Simulation summary

- substrate-free Hf0.5Zr0.5O2 film with a thickness of 8 cation layers, cut parallel to the (101) plane of the polar Pca21 crystal, spontaneous polarization along c, Hf/Zr/Hf/Zr plane sequence, top and bottom surfaces each with 3 HCl added per 37 Å²: r²SCAN on r²SCAN+rVV10 geometries (remark: not checked against measurements) energy of the crystal that it was cut from relative to the bulk monoclinic (P21/c) phase 54.6 meV per cation